DFT results

TASK predicts that ordered Cd0.25Mg0.75S0.625Te0.375 (space group #156) ((0001) biaxial strain, ε_∥ = +1%, ε_⊥ = 0) has a calculated lowest direct band-gap energy E_dir of 1.888 eV.
r2SCAN gives AuVS2 (space group R-3m) (at 20 GPa) a DOS near E_F (about ±0.2 eV) of 0.357 states/eV per atom and a ⟨v_F⟩ of 4.262 10⁵ m/s.